Simulation summary

CaNi₂P₄ (1 0 0) (Fddd), 5.1 Å film by DFT (LDA) -> electron work function 4.53 eV
Au₄In₃Sb₃ (P3m1), neutral Au-site vacancy (V_Au) (site 1 of 4), 30-atom cell, from the pure elements by hybrid DFT (HSE06) (remark: doubtful: it includes the strain energy of another functional's geometry) -> energy of formation 0.62 eV
Cs₅CuO₂Te (P4/mmm), neutral Cu-site vacancy (V_Cu), 36-atom cell, from the pure elements by r²SCAN+D3(BJ) -> energy of formation 2.35 eV
As₂HfNi, (001)-oriented film, about 13 Å thick (on the ordered crystal's own axes), with Sb for the outermost As by SCAN+rVV10 -> electron work function 4.58 eV
AlPd₂Sc₄ (0001) (R-3m), 22.0 Å film by rev-vdW-DF2 -> DOS within ~0.2 eV of EF 0.774 states/eV per atom
Ga3Al5P4As4 (R3m), neutral Al-on-Ga antisite (next to 1 As and 3 P), 48-atom cell, from the pure elements by DFT-PBEsol -> energy of formation -0.33 eV
Pb5SSe2Te2 (Immm), (100) surface, 8.8 Å film by r²SCAN+SOC (remark: doubtful: it includes the strain energy of another functional's geometry) -> surface formation energy 0.20 J/m²
AgBiMg (0 0 1) (P4/nmm), 6.9 Å film by DFT-PBEsol -> surface formation energy 0.35 J/m²
BiPd₄Pt, (010)-oriented film, about 8 Å thick (on the ordered crystal's own axes) by DFT (r2SCAN) -> electron work function 4.74 eV
CuNiTe (0 0 1) (P4/nmm), 11.5 Å film by HSE03 -> electron work function 4.42 eV
Ba₄Mg₅Y (1 1 0) (P4/mmm), 11.6 Å film by optB88-vdW (remark: doubtful: it includes the strain energy of another functional's geometry) -> surface formation energy 0.72 J/m²
MgSSc₃ (Pm-3m) by PET-OMAD-S (machine-learned potential) -> Hill shear modulus 42.91 GPa, isotropic Young's modulus in the Voigt–Reuss–Hill (VRH) scheme 106.4 GPa, elastic stiffness c11 161.9 GPa, elastic stiffness c12 21.44 GPa, elastic stiffness c44 30.50 GPa, Poisson's ratio (Hill) 0.240
CaCrH₆Na (F-43m), Mn-for-Cr substitution (Mn_Cr), 1 in 4 by DFT (r2SCAN) -> lattice parameter a 7.208 Å, ⟨dNN⟩ (dopant site, 6-fold coordination) 1.632 Å, relative change in mean atomic volume -1.054 %
BiSc₅Te₄ (Immm), neutral Bi antisite on the Sc site (Bi_Sc) (site 2 of 3), 30-atom cell by HISS -> DOS within ~0.4 eV of EF 0.508 states/eV per atom
AlCo₂Si (1 1 0) (P4/mmm), 7.6 Å film by DFT-PBEsol -> DOS within ~0.2 eV of EF 0.875 states/eV per atom
CaGa₂Pt (0 1 0) (Cmcm), 10.1 Å film by SevenNet-0 (machine-learned potential) -> surface formation energy 0.49 J/m²
Fe₂SnTa (Fm-3m), neutral Sn-site vacancy (V_Sn), 32-atom cell by DFT (r2SCAN) (remark: not the ground state) -> average nearest-neighbor outward relaxation at the defect site -0.414 Å, maximum atomic displacement in the host lattice 0.414 Å
Sc3ZrCo8 (R3m), Cd substituting for Sc (next to 12 Co, 1 Sc and 3 Zr), 1 in 9 by DFT-PBEsol -> ΔE_sub 1.38 eV
PdAu2Al6 (Immm), (001) surface, 12.6 Å film by hybrid DFT (HSE06) (remark: doubtful: it includes the strain energy of another functional's geometry) -> surface formation energy 1.26 J/m²
L12 Pd3Sn (Pm-3m), Si substituting for Sn, 1 in 8 by optB88-vdW (remark: doubtful: it includes the strain energy of another functional's geometry) -> ΔE_sub 0.69 eV
AgAl₄Ni₃ (P4/mmm) by DFT-PBEsol -> elastic stiffness c33 180.0 GPa, elastic stiffness c44 89.12 GPa, Poisson's ratio (Hill) 0.311, polycrystalline longitudinal sound velocity 6.088 km s⁻¹, vt (polycrystal) 3.188 km s⁻¹, Debye temperature (elastic) 454.3 K
AlInO3 (C2/m) by MACE-MPA-0 (machine-learned potential) -> bulk modulus B0 141 GPa
I₂N₂S (P2₁/c), 2D sheet, 2 layers by rev-vdW-DF2 -> EA 4.18 eV
GdPdSn (P-62m) by DFT-PBEsol -> maximum local spin moment 7.002 Bohr magnetons
AlSCl (P3m1), sheet, 2 layers by vdW-DF-C09 (remark: doubtful) -> valence band maximum below the vacuum level 7.50 eV
S₅Se₃TaW₃ (P1), neutral S-site vacancy (V_S) (site 2 of 5), 24-atom cell by HSE06+D3(BJ) (remark: doubtful: the average over energy may be far from the value at the Fermi level itself, and can even change the other way) -> DOS within ~0.4 eV of EF 0.089 states/eV per atom
VPtSe3Te, I substituting for Se (site 3 of 3) in a sheet, 8.33% I by DFT-PBEsol (remark: doubtful) -> electron work function 4.70 eV
BaO₆PdSb (P312), neutral O-site vacancy (V_O), 27-atom cell by BLYP -> DOS within ~0.4 eV of EF 0.553 states/eV per atom
Pt7Ni2, (11-20) film, about 7 Å thick ({211} on the underlying cubic axes) by DFT (LDA) -> theoretical VBM–CBM gap 0.00 eV
Se₄Te₂Zr₃, S-for-Te substitution (S_Te) in a sheet, 16.7% S by DFT (LDA) -> valence band maximum below the vacuum level 5.39 eV
N₄SiSnZn₂ (Pmn2₁), Bi-for-Si substitution (Bi_Si), 1 in 4 by DSH -> theoretical largest spacing between adjacent energy levels near the Fermi level 0.965 eV, theoretical energy separation between the highest filled and lowest empty states 0.632 eV, M_tot per cell 1 Bohr magnetons, maximum local spin moment 0.212 Bohr magnetons
Ag₂AlCu₄ (11-20) (R3m), 6.8 Å film by DFT (r2SCAN) -> surface formation energy 1.18 J/m²